Calculated properties

* N2 Si1 Zn1 (P-6m2): rev-vdW-DF2 ΔHf 0.38 eV atom⁻¹
* GeSi2O6 (C2), +2% uniaxial strain along [001]: rigid-ion Morse (force field) (remark: without LO-TO splitting) highest Γ-point phonon frequency 1052 cm^-1
* ZnGeN2 (R3m), +0.75% shear strain between [11-20] and [1-100]: revPBE+D3(BJ) wavenumber of the lowest-lying optical phonon at the Brillouin zone centre (negative if imaginary) 115.4 cm^-1
* InGaSbAs (R3m): DFT (PBE) ΔHf -0.13 eV atom⁻¹